fluorine-covered α-cristobalite SiO2(101) at 4.9 F atoms/nm², etch step (*O)3SiF + HF(g) + HF(g) → (*O)2SiF2 + *OH + HF(g) (HF breaking the Si-O back bond, with a second HF as the proton's relay), A_cell = 1.63 nm²
functional: rev-vdW-DF2//r²SCAN+rVV10
remark: not checked against measurements; a better way to the gas may need less
desorption energy of the gaseous product: 0.31 eV

strained Si(001)-2x1:Cl (−3.0% in-plane, negative for compression), reaction GeH4(g) + Cl* → H* + GeH3Cl(g) (exchange with a surface group; the two bonds swap partners) at a surface Si atom, in-plane supercell area 2.22 nm²
functional: RPBE//r²SCAN+rVV10
remark: not checked against measurements; includes a rearrangement after desorption
desorption energy of the gaseous product: -1.29 eV